Simulation summary

Within HSE06, C on O's site next to a vacancy of O in alpha-Al2O3 in R-3c (charge -1, spin 1/2, about C1 symmetry, nucleus: Al with 5 O at 1.89 to 2.08 Å and 1 C at 1.91 Å, 5.68 Å from the atom with the most spin) (remark: the isotropic part lacks core polarization) is found to have a ²⁷Al isotropic hyperfine coupling constant of 110 MHz and a ²⁷Al anisotropic hyperfine constant b (A∥ = a + 2b) of 5.77 MHz.